Calculated properties

- TiRuO3 (P2_1/m), Cd_{Ti} center, 1-in-8 replacement: LDA+U (remark: doubtful: a missing or small moment may come from starting with too little spin, or none) total magnetic moment per cell 0.000 Bohr magnetons, largest on-site spin moment 0.000 Bohr magnetons
- Ca2RuNiGe2 (P-4m2), Fe_{Ru} center, 1-in-4 replacement: vdW-DF2 (remark: doubtful: it includes the strain energy of another functional's geometry) ΔE_sub 0.38 eV
- Co2NiAl3 (11-20) surface (P3m1), t_film = 4.0 Å: GGA-PBEsol ⟨dNN⟩ 2.356 Å, slab thickness between the outermost nuclei 2.999 Å, separation of the closest pair of atoms 2.187 Å
- RhAsTe (P2_1/c): r²SCAN DOS near EF (about ±0.4 eV) 0.115 states/eV per atom
- AlB2-type vanadium diboride (P6/mmm), Lu_{V} center, 1-in-8 replacement: GGA-PBEsol ΔE_sub 0.78 eV
- NbMoSi2C4 (P3m1), Sb_{Si} center (site 1 of 2), 1-in-8 replacement: BEEF-vdW DOS near EF (about ±0.4 eV) 0.488 states/eV per atom
- RbPbTlBr6 (11-20) surface (P312), t_film = 7.5 Å: PET-OMAD-S (machine-learned potential) specific surface energy 0.07 J/m²
- HgB2SnO6 (R-3): LDA calculated widest band gap in the vicinity of the Fermi level 1.736 eV, calculated occupied-unoccupied gap 1.736 eV
- MnPdNiGa (I-4m2), Si_{Ga} center, 12.5% Si doping: GGA-PBEsol DOS near EF (about ±0.4 eV) 0.498 states/eV per atom, spin polarization around the Fermi energy -16.78 %, total magnetic moment per cell 32.7 Bohr magnetons, largest on-site spin moment 3.545 Bohr magnetons
- AuSn3Sb (P21/c), (001) surface, 5.9 Å film: HSE (remark: doubtful) DOS near EF (about ±0.2 eV) 0.440 states/eV per atom
- Sn4OF6 (001) surface (P2_12_12_1), t_film = 8.0 Å: HSE calculated VBM–CBM gap 4.64 eV
- α-niobium dioxide (I4_1/a), neutral Vac_{Nb} center (site 2 of 2), 48-site supercell, μ_Nb at the Nb-rich limit: PET-MAD-S 1.6 (machine-learned potential) defect formation enthalpy ΔHf 2.82 eV